First-principles data

| Crystal | Space group | Case | Functional | Remark | Result | measured |
|---|---|---|---|---|---|---|
| Ti2TaRu6Al3 | P-3m1 | (10-10) slab, 11.1 Å slab | DFT (r2SCAN) | - | surface energy 2.82 J m-2 | - |
| chalcopyrite silver aluminum ditelluride | - | molybdenum-for-aluminum substitution, sublattice concentration 1/8 | DFT (r2SCAN) | - | substitution energy E_sub 3.06 eV | - |
| Y2HfN3 | P-3m1 | tantalum-for-hafnium substitution, sublattice concentration 1/4 | vdW-DF-cx | - | DOS near EF (about ±0.4 eV) 0.224 states/eV per atom | - |
| zirconium disulphide (ZrS2) | P2_1/m | (100) slab, 19.2 Å slab | DFT (LDA) | - | CBM depth below vacuum 5.21 eV | - |
| CdInAlSe4 | I-4 | chlorine-for-selenium substitution, sublattice concentration 1/20 | DD-RSH-CAM | - | theoretical widest band gap in the vicinity of the Fermi level 1.671 eV; largest single-site spin moment (m_max) 0.219 μB | - |
| In7As5Sb2 | Cm | neutral Sb vacancy (site 1 of 2), 42-atom cell, from the pure elements | DFT-PBEsol | doubtful | formation energy E_f 1.45 eV | - |
| Sr2Zn6Ga3 | P-62m | (10-10) slab, 13.3 Å slab | BEEF-vdW | - | DOS near EF (about ±0.2 eV) 0.438 states/eV per atom | - |
| Mg6La2Ge3 | P-62m | (10-10) slab, 21.3 Å slab | DFT-PBEsol | - | DOS near EF (about ±0.2 eV) 0.327 states/eV per atom | - |
| Ta4ZnC2P | P-6m2 | In substituting for Zn, 1 in 4 | DFT-PBEsol | - | substitution energy E_sub -0.16 eV | - |
| MgPtAgGa | F-43m | (110) slab, 11.1 Å slab | DFT-PBEsol | - | DOS near EF (about ±0.2 eV) 0.364 states/eV per atom | - |
| CoPt4Ni4 | I4/mmm | (100) slab, 4.0 Å slab | hybrid DFT (HSE06) | - | DOS near EF (about ±0.2 eV) 0.265 states/eV per atom; spin polarization P close to the Fermi level -0.91 %; largest single-site spin moment (m_max) 2.503 μB | - |
| BaSrBi | P4/nmm | - | PET-OMat-S (machine-learned potential) | - | isotropic shear modulus μ (Hill approximation) 12.47 GPa; VRH Young's modulus 31.32 GPa; C11 35.01 GPa; C12 12.06 GPa; C13 14.02 GPa; C33 43.14 GPa | - |
| Co5Pd2 | C2/m | (100) slab, 8.4 Å slab | DFT (LDA) | doubtful: it includes the strain energy of another functional's geometry | surface energy 2.59 J m-2 | - |
| GeBiSbTe4 | C2/m | nanosheet, 2 ML | HSE06@PBE | - | theoretical VBM–CBM gap 0.85 eV | bulk GeBiSbTe4 (trigonal, R-3m): band gap = 0.2 eV |
| sodium carbodiimide (Na2CN2) | C2/m | (010) slab, 9.9 Å slab | hybrid DFT (HSE06) | - | mean nearest-neighbour (NN) spacing 1.691 angstrom; film thickness (nucleus to nucleus) 7.521 angstrom; shortest interatomic distance 1.229 angstrom | - |
| Nb4N5 | I4/m | phosphorus-for-nitrogen substitution (5-fold site), sublattice concentration 1/20 | MS-B86bl | - | DOS near EF (about ±0.4 eV) 0.248 states/eV per atom | - |
| cerium disilicide (CeSi2) | I4_1/amd | (110) slab, 10.0 Å slab | DFT-PBEsol | - | vacuum work function 3.68 eV | - |
| Sn5Se5S | C2/m | (100) slab, 12.2 Å slab | r2SCAN+SOC | - | theoretical VBM–CBM gap 0.00 eV | - |
| Ga3PSb2 | R3 | - | DFT (r2SCAN) | - | cell length a 7.203 angstrom; unit cell dimension c 20.62 angstrom | - |
| RbCuFCl2 | I4/mcm | (100) slab, 10.9 Å slab | DFT (LDA) | - | vacuum work function 6.48 eV | - |
| Zr2WMoC4 | P2/m | neutral Mo vacancy, 32-atom cell | DFT (r2SCAN) | - | DOS near EF (about ±0.4 eV) 0.301 states/eV per atom | - |
| RhPt2ZnO6 | Cmmm | palladium-for-platinum substitution, sublattice concentration 1/6 | DFT-PBEsol | - | DOS near EF (about ±0.4 eV) 0.300 states/eV per atom; spin polarization P close to the Fermi level -19.69 % | - |
| trihafnium tetranitride (Hf3N4) | C2/m | zirconium-for-hafnium substitution (site 2 of 2), sublattice concentration 1/12 | DFT (r2SCAN) | - | cell length a 10.58 angstrom; lattice parameter b 3.204 angstrom; unit cell dimension c 5.640 angstrom; avg. dopant–NN distance (6 neighbors) 2.226 angstrom; per-atom volume change ΔV/V0 0.263 % | - |
| Ni6Co8AlRu | I4/mmm | - | SOGGA | doubtful: it includes the strain energy of another functional's geometry | formation enthalpy -0.02 eV atom⁻¹ | - |